cotunnite (PbCl2) was studied in DFT (r2SCAN), where its average electron effective mass equals 0.85 m_0.

Within HISS, tetragonal LuGaSn2 (P4/nmm) is found to have a density of states N(E) averaged over approximately EF ± 0.2 eV of 0.295 states/eV per atom.